| crystal | symmetry | functional | remark | net magnetic moment [μB per atom] |
|---|---|---|---|---|
| CdMn<sub>3</sub>S<sub>4</sub> | P-43m | r2SCAN | - | 0.00 |
| TiO<sub>2</sub>(N<sub>2</sub>O<sub>4</sub>) | P-1 | r2SCAN+U+rVV10 | - | 0.00 |
| LuCoB<sub>2</sub>O<sub>6</sub> | P-1 | r2SCAN+U | - | 0.00 |
| Ti<sub>3</sub>OsIr | P4mm | PBEsol | - | 0.00 |
| Ga<sub>4</sub>SnSb<sub>2</sub>Te | I-42m | r2SCAN+rVV10 | - | 0.00 |
| Fe<sub>11</sub>O<sub>16</sub> | R-3m | r2SCAN+U | - | 0.52 |
| Ba<sub>3</sub>Ca<sub>4</sub>Gd<sub>3</sub>Lu<sub>3</sub>NiTe<sub>12</sub> | R3 | r2SCAN | the magnetic order is undecided | 0.27 |
| TiTeF<sub>8</sub> | I-42m | r2SCAN+rVV10 | - | 0.00 |
| La<sub>7</sub>B | P2<sub>1</sub>/m | r2SCAN | - | 0.01 |
| Fe<sub>2</sub>VO<sub>5</sub> | Cc | HSE06 | - | 0.00 |
| Zr<sub>3</sub>Ag<sub>2</sub>B<sub>4</sub> | R-3m | r2SCAN | - | 0.00 |
| CaLaO<sub>2</sub> | Fd-3m | r2SCAN | - | 0.00 |
| Mo<sub>3</sub>Te<sub>5</sub> | Cm | r2SCAN+rVV10 | the magnetic order is undecided | 0.05 |
| BaSr<sub>3</sub>Pt<sub>5</sub> | Amm2 | r2SCAN | - | 0.00 |
| TiMnH | Pmma | r2SCAN | - | 0.44 |
| MgNb<sub>4</sub>Fe<sub>5</sub>Sb<sub>5</sub> | I-4 | r2SCAN | the magnetic order is undecided | 0.20 |
| Sc<sub>4</sub>Ru<sub>2</sub>CdZn | P4/mmm | r2SCAN+rVV10 | - | 0.00 |
| CoSi | Pnma | r2SCAN | - | 0.00 |
| KMgZnSbTe | Pnma | HSE06+D3 | - | 0.00 |
| Zn<sub>4</sub>SnO<sub>5</sub> | Pmn2<sub>1</sub> | r2SCAN+rVV10 | - | 0.00 |
| FeNb<sub>2</sub>O<sub>3</sub> | P4/mmm | r2SCAN | - | 0.00 |
| In2SiTe5 | Cmc21 | r2SCAN+rVV10 | - | 0.00 |
| Li<sub>7</sub>Ni<sub>2</sub>N<sub>3</sub> | P-3m1 | r2SCAN | - | 0.00 |
| BiCoMn<sub>2</sub>O<sub>6</sub> | P-3m1 | r2SCAN+U+rVV10 | the magnetic order is undecided | 1.00 |